Calculated properties

Calculations on Sr(C5Me5)2 adsorbed on α-cristobalite SiO2(101) with 4.9 single silanols per nm² (non-dissociative adsorption, θ = 0.61 nm⁻²) with rev-vdW-DF2//r2SCAN+rVV10 (remark: the same calculation in r2SCAN+rVV10 missed its lab check; at best metastable, as a reacted form is lower in r2SCAN+rVV10) yield an adsorption energy (negative if bound) of -1.12 eV.